Simulation summary

## Y3C2I [P-3m1], neutral Y vacancy (6-fold site), 24-atom cell, from the pure elements
PBE results
formation energy: 7.3 eV